Relaxed structures from a DFT study of Ti on In's site at the P core of the 90° Shockley partial in InP (F-43m)

They can include metastable forms and reference structures, such as a clean host or a free molecule. Learned potentials proposed many of the starting structures, and made any amorphous part.

The defect in the dipole's cell (In287P288Ti, net moment 1 μB), relaxed in r2SCAN:
576
Lattice="20.4103 -20.5032 0.021 22.9027 20.5032 -0.0398 0 0 16.707" pbc="T T T"
P 11.417 -10.669 0.024
P 21.141 -7.262 0.002
In 8.951 -6.367 0.017
In 23.55 -6.399 -0.001
In 30.712 -6.434 0.019
P 30.904 -3.866 -0.005
P 37.681 -3.934 -0.005
P 8.851 -3.812 0.015
P 23.706 -3.838 -0.004
In 3.959 -2.98 0.007
In 18.934 -2.985 -0.004
In 26.113 -2.961 -0.008
In 1.105 0.426 0.004
In 8.184 0.404 0.035
P 36.879 2.934 -0.001
P 22.072 2.99 -0.012
In 17.376 3.901 -0.006
In 24.488 3.866 -0.013
P 17.44 6.445 0.003
P 24.599 6.421 -0.007
P 31.884 6.357 0.042
In 19.831 7.281 -0.006
In 27.02 7.266 0.001
In 34.307 7.251 -0.004
P 12.646 9.788 -0.016
P 19.84 9.833 0.001
P 27.053 9.827 -0.005
In 15.037 10.628 0.031
In 22.235 10.693 -0.01
In 29.473 10.684 0.009
P 29.44 13.247 -0.014
P 22.18 13.25 -0.016
In 17.384 14.021 -0.007
In 24.585 14.104 -0.021
In 19.628 17.492 -0.03
P 3.529 -0.442 0.067
In 31.867 3.778 0.117
P 14.998 13.178 0.085
Ti 33.198 -3.026 0.229
In 14.545 0.592 0.195
P 33.946 -0.716 0.94
In 12.055 0.594 1.462
P 36.028 -0.613 1.783
P 12.755 -3.719 1.928
In 12.674 -6.297 2.03
P 30.053 -0.496 2.003
In 25.39 0.446 1.989
In 40.846 0.447 2.045
P 11.425 3.037 2.012
In 6.754 3.894 2.031
In 13.786 3.94 2.046
In 9.064 7.279 2.028
P 22.839 20.056 2.049
P 17.623 -17.508 2.094
In 20.035 -16.649 2.097
P 19.913 -14.094 2.094
P 27.082 -14.062 2.066
In 15.031 -13.265 2.101
In 22.32 -13.241 2.091
P 15.037 -10.686 2.095
P 22.288 -10.683 2.087
P 29.449 -10.681 2.075
In 31.859 -9.902 2.086
In 10.216 -9.762 2.118
In 17.465 -9.823 2.095
In 24.688 -9.821 2.087
P 31.842 -7.363 2.092
P 17.52 -7.257 2.099
P 24.729 -7.264 2.083
P 10.232 -7.176 2.104
In 19.947 -6.404 2.092
In 27.13 -6.421 2.08
P 27.272 -3.862 2.061
P 5.219 -3.817 2.107
P 20.105 -3.843 2.096
In 36.473 -3.134 2.077
In 22.53 -2.968 2.079
In 29.682 -3.045 2.071
In 7.644 -2.915 2.142
In 15.283 -2.928 2.058
P 15.907 -0.441 2.116
P 22.95 -0.427 2.057
In 4.781 0.429 2.132
In 18.28 0.426 2.106
P 4.39 2.975 2.072
P 18.507 2.983 2.082
P 25.71 2.993 2.062
In 35.549 3.721 2.086
In 28.164 3.825 2.074
In 20.899 3.854 2.082
P 35.509 6.318 2.072
P 21.005 6.411 2.084
P 28.244 6.392 2.083
P 13.839 6.474 2.08
In 30.678 7.239 2.134
In 16.243 7.265 2.092
In 23.404 7.28 2.084
P 16.242 9.812 2.113
P 23.435 9.839 2.082
P 30.707 9.82 2.098
In 18.633 10.661 2.091
In 25.846 10.698 2.082
P 18.581 13.213 2.09
P 25.81 13.259 2.072
In 20.967 14.084 2.075
In 28.227 14.127 2.078
P 20.827 16.64 2.058
In 23.216 17.51 2.051
In 34.203 -6.484 2.195
P 34.053 -3.921 2.295
P 7.235 -0.377 2.253
P 33.04 2.878 2.25
In 32.361 0.409 2.631
P 12.319 -0.419 3.854
In 28.834 0.425 4.036
In 37.1 0.441 4.004
In 26.118 -2.989 4.147
In 11.645 -2.885 4.088
P 26.45 -0.44 4.127
P 39.568 -0.437 4.067
P 14.923 2.972 4.119
P 7.874 3.103 4.142
In 39.292 3.845 4.136
In 10.265 3.937 4.111
P 10.255 6.479 4.118
P 24.431 16.647 4.143
In 19.608 17.522 4.124
P 21.226 -17.52 4.184
In 23.627 -16.662 4.185
P 16.279 -14.1 4.183
P 23.506 -14.108 4.18
In 25.901 -13.253 4.172
In 18.7 -13.244 4.181
P 11.422 -10.679 4.197
P 18.68 -10.685 4.178
P 25.854 -10.701 4.173
In 28.25 -9.875 4.168
In 13.835 -9.766 4.174
In 21.094 -9.83 4.176
P 21.146 -7.271 4.173
P 28.249 -7.332 4.173
P 13.863 -7.182 4.152
In 30.659 -6.594 4.186
In 16.314 -6.364 4.183
In 23.551 -6.402 4.168
In 9.03 -6.236 4.195
P 30.649 -4.07 4.171
P 37.665 -3.908 4.181
P 16.436 -3.801 4.189
P 23.707 -3.846 4.159
P 9.065 -3.631 4.2
In 3.934 -2.992 4.186
In 18.904 -2.965 4.178
P 3.535 -0.449 4.176
P 19.365 -0.433 4.234
In 1.132 0.432 4.154
In 14.716 0.399 4.193
In 21.794 0.437 4.176
P 29.359 2.945 4.183
P 22.088 2.988 4.165
P 36.852 2.982 4.16
In 17.31 3.832 4.162
In 24.505 3.857 4.155
P 31.882 6.346 4.244
P 17.407 6.391 4.178
P 24.616 6.42 4.165
In 19.802 7.249 4.171
In 34.311 7.237 4.167
In 12.652 7.287 4.167
In 27.035 7.281 4.167
P 12.638 9.827 4.173
P 19.826 9.806 4.175
P 27.08 9.85 4.166
In 15.038 10.636 4.197
In 22.221 10.676 4.17
In 29.502 10.733 4.177
P 15.004 13.183 4.236
P 22.17 13.234 4.163
P 29.508 13.314 4.16
In 17.383 14.042 4.181
In 24.573 14.092 4.158
In 31.853 3.765 4.334
In 8.358 0.585 4.382
In 32.934 -3.114 4.479
P 32.257 -0.631 5.122
In 10.844 0.586 5.652
P 30.179 -0.629 5.948
P 36.127 -0.497 6.141
In 29.587 -3.122 6.239
In 40.822 0.433 6.154
In 25.363 0.458 6.244
P 11.431 3.036 6.174
In 20.89 3.84 6.249
In 13.821 3.855 6.222
In 28.132 3.854 6.245
P 13.834 6.413 6.237
In 9.065 7.272 6.219
P 25.8 13.242 6.245
In 20.964 14.094 6.245
In 28.215 14.104 6.242
P 20.814 16.653 6.217
In 23.208 17.52 6.225
P 22.849 20.071 6.198
P 17.6 -17.518 6.267
In 20.019 -16.662 6.27
P 19.902 -14.104 6.272
P 27.08 -14.069 6.274
In 22.311 -13.252 6.269
In 15.074 -13.22 6.272
P 15.055 -10.654 6.258
P 22.277 -10.693 6.267
P 29.447 -10.683 6.259
In 31.85 -9.88 6.287
In 10.218 -9.766 6.283
In 17.482 -9.812 6.265
In 24.676 -9.831 6.259
P 17.534 -7.253 6.256
P 24.708 -7.277 6.262
P 31.842 -7.34 6.298
P 10.232 -7.179 6.28
In 27.11 -6.452 6.263
In 19.958 -6.403 6.26
In 12.673 -6.299 6.265
P 27.196 -3.898 6.259
P 5.196 -3.847 6.265
P 20.117 -3.848 6.252
P 12.744 -3.715 6.27
In 22.543 -2.978 6.251
In 36.501 -3.046 6.271
In 7.61 -2.923 6.266
In 15.252 -2.912 6.3
P 6.989 -0.435 6.316
P 22.958 -0.438 6.26
In 4.621 0.422 6.299
In 18.122 0.432 6.307
P 4.38 2.98 6.259
P 18.484 2.978 6.254
P 25.693 3.002 6.253
In 35.639 3.85 6.287
In 6.755 3.884 6.258
P 20.999 6.401 6.257
P 28.235 6.414 6.263
P 35.557 6.409 6.259
In 16.225 7.254 6.263
In 23.402 7.267 6.252
In 30.666 7.265 6.308
P 16.232 9.807 6.283
P 23.432 9.827 6.256
P 30.702 9.838 6.272
In 18.628 10.648 6.261
In 25.844 10.682 6.254
P 18.584 13.2 6.26
In 34.23 -6.526 6.359
P 15.661 -0.376 6.416
P 33.221 2.941 6.436
P 34.186 -3.982 6.479
In 33.846 0.465 6.819
P 10.573 -0.437 8.028
In 29.132 0.434 8.192
In 37.359 0.404 8.177
In 25.893 -13.205 8.346
P 25.871 -10.655 8.349
In 28.275 -9.824 8.345
P 13.897 -7.229 8.329
In 16.338 -6.395 8.35
P 37.687 -3.93 8.349
P 16.491 -3.841 8.344
P 23.701 -3.839 8.348
In 18.938 -2.986 8.348
In 26.107 -2.961 8.342
In 11.27 -2.905 8.26
P 19.367 -0.451 8.344
P 39.744 -0.454 8.285
P 26.647 -0.433 8.26
In 21.77 0.44 8.328
P 7.931 2.979 8.323
P 22.074 2.989 8.342
P 29.394 2.976 8.313
P 15.001 3.105 8.334
In 10.292 3.89 8.274
In 17.375 3.904 8.345
In 24.49 3.864 8.34
In 39.292 3.853 8.329
P 10.253 6.438 8.3
P 24.6 6.419 8.347
In 12.654 7.245 8.324
In 19.83 7.284 8.347
P 12.646 9.787 8.336
P 27.053 9.825 8.349
In 22.233 10.695 8.343
P 29.44 13.245 8.34
P 22.176 13.253 8.337
In 17.387 14.025 8.346
In 24.582 14.105 8.332
P 24.441 16.661 8.316
In 19.633 17.493 8.323
P 21.216 -17.523 8.361
In 23.613 -16.661 8.363
P 16.28 -14.091 8.364
P 23.509 -14.101 8.358
In 18.701 -13.238 8.362
P 11.418 -10.666 8.379
P 18.676 -10.677 8.359
In 13.845 -9.798 8.354
In 21.091 -9.824 8.356
P 21.139 -7.263 8.355
P 28.302 -7.268 8.353
In 8.951 -6.367 8.371
In 23.548 -6.4 8.352
In 30.7 -6.434 8.373
P 30.779 -3.867 8.365
P 8.85 -3.813 8.369
In 3.954 -2.981 8.361
P 3.529 -0.443 8.422
In 1.106 0.425 8.36
In 8.184 0.403 8.389
P 36.877 2.937 8.353
P 17.437 6.45 8.351
P 31.885 6.361 8.395
In 27.021 7.264 8.355
In 34.307 7.255 8.351
P 19.837 9.835 8.354
In 15.038 10.626 8.379
In 29.473 10.682 8.363
P 15.001 13.175 8.431
In 14.545 0.592 8.548
In 31.868 3.782 8.47
In 33.179 -3.084 8.636
P 33.93 -0.615 9.254
In 12.055 0.593 9.815
P 36.001 -0.629 10.101
P 12.756 -3.719 10.281
In 25.391 0.444 10.343
P 17.621 -17.508 10.448
P 19.911 -14.096 10.448
P 27.08 -14.063 10.419
In 22.318 -13.243 10.445
P 15.037 -10.686 10.449
P 22.285 -10.686 10.441
P 29.446 -10.684 10.428
In 31.856 -9.906 10.438
In 17.465 -9.824 10.449
In 24.684 -9.824 10.441
P 31.841 -7.367 10.441
P 24.721 -7.268 10.439
In 19.946 -6.404 10.446
In 27.12 -6.425 10.437
In 12.674 -6.297 10.384
P 27.232 -3.866 10.429
In 22.531 -2.969 10.434
In 15.284 -2.928 10.411
P 30.053 -0.5 10.361
P 22.95 -0.428 10.411
In 40.843 0.446 10.399
P 4.39 2.974 10.425
P 11.425 3.037 10.365
P 18.506 2.985 10.433
P 25.711 2.992 10.416
In 35.545 3.722 10.439
In 28.166 3.822 10.429
In 6.754 3.892 10.385
In 13.786 3.939 10.399
In 20.899 3.854 10.434
P 35.508 6.318 10.426
P 21.004 6.411 10.436
P 28.245 6.389 10.438
P 13.84 6.474 10.432
In 9.063 7.276 10.381
In 16.243 7.263 10.444
In 23.404 7.28 10.436
P 23.434 9.84 10.434
In 18.631 10.663 10.445
In 25.845 10.698 10.435
P 18.579 13.217 10.446
P 25.808 13.259 10.425
In 20.965 14.086 10.429
In 28.226 14.126 10.431
P 20.821 16.642 10.419
In 23.212 17.509 10.407
P 22.836 20.056 10.404
In 20.033 -16.65 10.451
In 15.03 -13.265 10.454
In 10.216 -9.762 10.473
P 17.52 -7.257 10.453
P 10.232 -7.177 10.458
P 5.217 -3.817 10.46
P 20.106 -3.844 10.45
In 36.508 -3.143 10.452
In 29.628 -3.041 10.454
In 7.643 -2.916 10.495
P 15.908 -0.441 10.469
In 4.782 0.428 10.486
In 18.28 0.427 10.459
In 30.679 7.236 10.491
P 16.241 9.81 10.464
P 30.707 9.818 10.453
In 34.22 -6.544 10.566
P 7.235 -0.378 10.607
P 33.034 2.885 10.609
P 34.162 -4.006 10.755
In 32.355 0.417 11.007
P 12.319 -0.42 12.207
In 11.645 -2.885 12.441
P 39.556 -0.438 12.415
In 28.832 0.421 12.396
In 37.076 0.424 12.353
P 21.226 -17.521 12.537
In 23.627 -16.663 12.538
P 16.275 -14.106 12.536
P 23.505 -14.108 12.533
In 25.9 -13.254 12.525
In 18.696 -13.248 12.534
P 18.677 -10.688 12.532
P 25.853 -10.702 12.527
In 28.249 -9.877 12.521
In 13.835 -9.768 12.528
In 21.091 -9.832 12.53
P 21.142 -7.273 12.528
P 28.248 -7.335 12.525
P 13.862 -7.184 12.506
In 30.66 -6.601 12.536
In 16.313 -6.365 12.537
In 23.547 -6.404 12.525
In 9.03 -6.236 12.549
P 30.648 -4.077 12.527
P 16.436 -3.802 12.543
P 23.696 -3.848 12.522
In 3.934 -2.992 12.539
In 18.903 -2.965 12.531
In 26.103 -2.988 12.518
P 3.535 -0.449 12.53
P 26.447 -0.441 12.484
In 1.132 0.432 12.507
In 14.716 0.399 12.546
In 21.794 0.437 12.529
P 29.358 2.941 12.542
P 14.923 2.972 12.472
P 22.088 2.988 12.517
P 36.846 2.967 12.509
P 7.874 3.102 12.495
In 17.311 3.831 12.514
In 39.286 3.837 12.489
In 10.265 3.935 12.464
In 24.505 3.857 12.507
P 17.406 6.391 12.531
P 24.616 6.42 12.517
P 10.255 6.478 12.471
In 19.801 7.249 12.524
In 34.31 7.234 12.522
In 12.652 7.283 12.52
In 27.035 7.281 12.52
P 12.639 9.823 12.524
P 19.825 9.806 12.528
P 27.079 9.85 12.518
In 22.22 10.676 12.523
In 29.502 10.732 12.53
P 22.17 13.234 12.516
P 29.508 13.314 12.513
In 17.388 14.044 12.541
In 24.573 14.092 12.511
P 24.431 16.647 12.497
In 19.615 17.525 12.497
P 11.421 -10.682 12.551
P 37.672 -3.903 12.571
P 9.065 -3.631 12.553
P 19.364 -0.432 12.587
P 31.881 6.342 12.603
In 15.046 10.611 12.562
P 15.021 13.152 12.61
In 8.358 0.584 12.736
In 31.852 3.76 12.699
In 32.936 -3.133 12.841
P 32.254 -0.642 13.479
In 10.845 0.586 14.005
P 30.175 -0.645 14.306
P 36.117 -0.5 14.504
In 40.815 0.432 14.505
P 11.431 3.035 14.528
P 22.845 20.072 14.549
P 17.599 -17.519 14.619
In 20.018 -16.662 14.623
P 19.901 -14.105 14.625
P 27.081 -14.068 14.627
In 22.311 -13.252 14.623
In 15.069 -13.227 14.625
P 15.052 -10.659 14.612
P 22.278 -10.693 14.621
P 29.45 -10.683 14.612
In 31.854 -9.884 14.639
In 10.218 -9.767 14.637
In 17.479 -9.816 14.618
In 24.677 -9.832 14.612
P 17.532 -7.256 14.61
P 24.709 -7.277 14.616
P 31.846 -7.343 14.646
P 10.232 -7.18 14.633
In 27.112 -6.454 14.617
In 19.956 -6.404 14.615
In 12.672 -6.299 14.618
P 27.206 -3.9 14.62
P 5.198 -3.846 14.618
P 20.112 -3.848 14.609
P 12.743 -3.716 14.623
In 29.604 -3.145 14.613
In 22.536 -2.977 14.612
In 36.469 -3.046 14.646
In 7.611 -2.922 14.619
P 22.956 -0.438 14.615
In 25.36 0.46 14.6
P 4.38 2.98 14.613
P 18.484 2.978 14.608
P 25.69 3.004 14.607
In 20.889 3.84 14.601
In 35.63 3.831 14.641
In 6.755 3.884 14.611
In 13.821 3.854 14.575
In 28.129 3.855 14.6
P 13.834 6.412 14.591
P 20.999 6.401 14.61
P 28.233 6.414 14.617
P 35.553 6.394 14.612
In 16.227 7.245 14.622
In 9.065 7.272 14.573
In 23.402 7.267 14.604
P 16.237 9.796 14.649
P 23.432 9.827 14.608
P 30.702 9.838 14.626
In 18.631 10.646 14.617
In 25.843 10.682 14.606
P 18.588 13.198 14.617
P 25.8 13.242 14.597
In 20.968 14.092 14.602
In 28.216 14.104 14.595
P 20.824 16.651 14.581
In 23.214 17.521 14.582
In 34.237 -6.535 14.714
In 15.251 -2.913 14.654
P 6.99 -0.435 14.669
In 4.621 0.422 14.652
In 18.121 0.432 14.66
In 30.665 7.265 14.663
P 15.661 -0.376 14.77
P 33.216 2.908 14.802
P 34.13 -3.985 14.9
In 33.824 0.419 15.218
P 10.574 -0.437 16.382
In 29.132 0.434 16.541
In 37.359 0.4 16.54
In 11.27 -2.905 16.614
P 39.745 -0.455 16.638
P 26.645 -0.432 16.613
In 10.292 3.891 16.628
P 21.216 -17.522 16.713
In 23.614 -16.659 16.716
P 16.28 -14.092 16.718
P 23.511 -14.099 16.711
In 18.701 -13.238 16.716
In 25.895 -13.203 16.7
P 18.676 -10.677 16.712
P 25.875 -10.652 16.702
In 13.844 -9.799 16.707
In 21.091 -9.823 16.709
In 28.28 -9.821 16.697
P 28.312 -7.265 16.704
P 13.896 -7.23 16.682
In 16.336 -6.395 16.704
P 16.488 -3.842 16.699
P 19.365 -0.451 16.697
In 21.768 0.441 16.682
P 7.932 2.98 16.677
P 29.391 2.976 16.667
P 15.001 3.105 16.688
In 39.292 3.852 16.683
P 10.253 6.439 16.654
In 12.654 7.245 16.678
P 24.448 16.66 16.67
